We ran AM05 on C3 Hf3 Pb1 Sn1 (space group P3m1, #156) (at p = 6 GPa) and found that its density of states within about 0.2 eV of the Fermi level is 0.218 states/eV per atom.
When In2 N7 Sc5 (space group I4/mmm, #139) is calculated with PBE, the volume is 12.0 Å³ per atom.